Computed values

A neutral Ta vacancy (site 1 of 3) in Ta6MoC7 in C2/m (42-atom cell) was studied in r2SCAN, where its avg. 1NN radial relaxation around the defect (+ outward, − inward) equals 0.036 Å and its largest atomic shift in the host crystal equals 0.154 Å. Within r2SCAN, a neutral Pt vacancy defect (Vac_{Pt}) (site 4 of 5) in WPt14Pd in P4/mmm, #123 (32-atom cell) is found to have an avg. 1NN radial relaxation around the defect (+ outward, − inward) of -0.070 Å and a largest atomic shift in the host crystal of 0.097 Å. Within r2SCAN, neutral Al on the Ge site (Al_{Ge}) (site 1 of 2) in La2AuAl6Ge4 in R-3m, #166 (52-atom cell) is found to have an avg. 1NN radial relaxation around the defect (+ outward, − inward) of -0.020 Å and a largest atomic shift in the host crystal of 0.033 Å. Within r2SCAN+D3(BJ), a neutral S vacancy (site 4 of 4) in TaMoS4 in R3m (24-atom cell) is found to have an avg. 1NN radial relaxation around the defect (+ outward, − inward) of -0.017 Å and a largest atomic shift in the host crystal of 0.077 Å. Within r2SCAN, a neutral Cd vacancy defect (Vac_{Cd}) (site 5 of 6) in Cd3STe2 in P3m1, #156 (48-atom cell) is found to have an avg. 1NN radial relaxation around the defect (+ outward, − inward) of -0.228 Å and a largest atomic shift in the host crystal of 0.265 Å. A neutral Zn vacancy (site 2 of 3) in Mg2CdZn3Te6 in P1 (24-atom cell) was studied in r2SCAN, where its avg. 1NN radial relaxation around the defect (+ outward, − inward) equals -0.008 Å and its largest atomic shift in the host crystal equals 0.114 Å. Neutral Ga on the Sb site (Ga_{Sb}) (site 2 of 3) in Ga4AlAs2Sb3 in Cm, #8 (30-atom cell) was studied in r2SCAN, where its avg. 1NN radial relaxation around the defect (+ outward, − inward) equals -0.161 Å and its largest atomic shift in the host crystal equals 0.172 Å. Within HSE06, a neutral O vacancy defect (Vac_{O}) (3-fold site) in NaBiZr2O6 in C2/m, #12 (30-atom cell) is found to have an avg. 1NN radial relaxation around the defect (+ outward, − inward) of 0.395 Å and a largest atomic shift in the host crystal of 1.089 Å. Within r2SCAN, a neutral Ba vacancy defect (Vac_{Ba}) in BaPd2Bi3 in R-3m, #166 (24-atom cell) is found to have an avg. 1NN radial relaxation around the defect (+ outward, − inward) of -0.171 Å and a largest atomic shift in the host crystal of 0.185 Å. A neutral Cu vacancy defect (Vac_{Cu}) in Cu2Cr3SbS8 in R-3m, #166 (28-atom cell) was studied in r2SCAN, where its avg. 1NN radial relaxation around the defect (+ outward, − inward) equals 0.003 Å and its largest atomic shift in the host crystal equals 0.102 Å. A neutral Si-on-Ge antisite (site 3 of 6) in SnGe3Si in Imm2 (30-atom cell) was studied in r2SCAN, where its avg. 1NN radial relaxation around the defect (+ outward, − inward) equals -0.036 Å and its largest atomic shift in the host crystal equals 0.037 Å. Within r2SCAN, a neutral Ag vacancy defect (Vac_{Ag}) in LaAgOSe in P4/nmm, #129 (32-atom cell) is found to have an avg. 1NN radial relaxation around the defect (+ outward, − inward) of -0.101 Å and a largest atomic shift in the host crystal of 0.182 Å. A neutral O vacancy defect (Vac_{O}) (next to 2 Be) in Cs2BeO2 in C2/m, #12 (30-atom cell) was studied in r2SCAN, where its avg. 1NN radial relaxation around the defect (+ outward, − inward) equals 0.244 Å and its largest atomic shift in the host crystal equals 0.340 Å. A neutral Sn vacancy defect (Vac_{Sn}) in Y5Ni2Sn in Fmmm, #69 (32-atom cell) was studied in r2SCAN, where its avg. 1NN radial relaxation around the defect (+ outward, − inward) equals 0.024 Å and its largest atomic shift in the host crystal equals 0.118 Å. A neutral Si vacancy defect (Vac_{Si}) (site 2 of 3) in Ba2Au2Al6Si3 in I4mm, #107 (26-atom cell) was studied in r2SCAN, where its avg. 1NN radial relaxation around the defect (+ outward, − inward) equals -0.028 Å and its largest atomic shift in the host crystal equals 0.099 Å. Within r2SCAN, a neutral P-on-As antisite (site 2 of 3) in Ga4Al2P3As3 in Pm (24-atom cell) is found to have an avg. 1NN radial relaxation around the defect (+ outward, − inward) of -0.053 Å and a largest atomic shift in the host crystal of 0.067 Å. Within r2SCAN, a neutral La-on-Pt antisite (site 4 of 4) in CaLa3Pt8 in R3m (48-atom cell) is found to have an avg. 1NN radial relaxation around the defect (+ outward, − inward) of 0.033 Å and a largest atomic shift in the host crystal of 0.204 Å. Within r2SCAN, a neutral Sc vacancy defect (Vac_{Sc}) (8-fold site) in Sc4Pd2AgIn in R-3m, #166 (32-atom cell) is found to have an avg. 1NN radial relaxation around the defect (+ outward, − inward) of -0.279 Å and a largest atomic shift in the host crystal of 0.952 Å. Within r2SCAN, neutral Sr on the Rb site (Sr_{Rb}) in Rb2SrCdAs2 in P-4m2, #115 (24-atom cell) is found to have an avg. 1NN radial relaxation around the defect (+ outward, − inward) of -0.060 Å and a largest atomic shift in the host crystal of 0.244 Å. Within r2SCAN, a neutral Pd vacancy defect (Vac_{Pd}) in RuPdAs in F-43m, #216 (48-atom cell) is found to have an avg. 1NN radial relaxation around the defect (+ outward, − inward) of -0.208 Å and a largest atomic shift in the host crystal of 0.208 Å. Neutral vanadium on the Mo site (next to 8 Mo) in VMo8 in I4/mmm, #139 (27-atom cell) was studied in r2SCAN, where its avg. 1NN radial relaxation around the defect (+ outward, − inward) equals -0.009 Å and its largest atomic shift in the host crystal equals 0.015 Å. A neutral In vacancy defect (Vac_{In}) in InGa2AlAs4 in C2/m, #12 (32-atom cell) was studied in PBEsol (remark: doubtful: the result may have an error that comes from the set-up or the analysis), where its avg. 1NN radial relaxation around the defect (+ outward, − inward) equals -0.118 Å. A neutral S vacancy (next to 2 Sn and 1 Ti) in WTiSn2S8 in C2/m (24-atom cell) was studied in r2SCAN, where its avg. 1NN radial relaxation around the defect (+ outward, − inward) equals 0.224 Å and its largest atomic shift in the host crystal equals 0.415 Å. Within r2SCAN, a neutral N vacancy in Ba2RuN2 in I4/mmm (25-atom cell) is found to have an avg. 1NN radial relaxation around the defect (+ outward, − inward) of 0.029 Å and a largest atomic shift in the host crystal of 0.080 Å. Within PBEsol, a neutral O vacancy defect (Va_{O}) (site 12 of 12) in VNb4O12 in P1, #1 (34-atom cell) is found to have an avg. 1NN radial relaxation around the defect (+ outward, − inward) of 0.251 Å and a largest atomic shift in the host crystal of 0.523 Å. Within r2SCAN, a neutral N vacancy defect (Vac_{N}) in MgRh2NiN in P4/mmm, #123 (30-atom cell) is found to have an avg. 1NN radial relaxation around the defect (+ outward, − inward) of -0.048 Å and a largest atomic shift in the host crystal of 0.093 Å. Within r2SCAN, a neutral Pt vacancy (site 2 of 2) in Ba2Pt3 in C2/c (30-atom cell) is found to have an avg. 1NN radial relaxation around the defect (+ outward, − inward) of 0.039 Å and a largest atomic shift in the host crystal of 0.141 Å. Within r2SCAN, a neutral As vacancy in CrCo5As in P4/mmm (28-atom cell) is found to have an avg. 1NN radial relaxation around the defect (+ outward, − inward) of -0.256 Å and a largest atomic shift in the host crystal of 0.259 Å. Neutral Ni on the Ru site (Ni_{Ru}) in RuCoNiAl in I-4m2, #119 (32-atom cell) was studied in r2SCAN, where its avg. 1NN radial relaxation around the defect (+ outward, − inward) equals -0.046 Å and its largest atomic shift in the host crystal equals 0.063 Å. Within r2SCAN, a neutral In vacancy defect (Vac_{In}) (site 2 of 5) in In5GaN4As2 in Cm, #8 (24-atom cell) is found to have an avg. 1NN radial relaxation around the defect (+ outward, − inward) of 0.053 Å and a largest atomic shift in the host crystal of 1.368 Å. A neutral Sc vacancy defect (Vac_{Sc}) in ScPt7 in Fm-3m, #225 (32-atom cell) was studied in r2SCAN, where its avg. 1NN radial relaxation around the defect (+ outward, − inward) equals -0.033 Å and its largest atomic shift in the host crystal equals 0.033 Å. Within r2SCAN, a neutral Cu vacancy defect (Vac_{Cu}) (next to 8 Cu and 4 Ni) in Ni4Cu3 in I4/mmm, #139 (35-atom cell) is found to have an avg. 1NN radial relaxation around the defect (+ outward, − inward) of -0.031 Å and a largest atomic shift in the host crystal of 0.041 Å.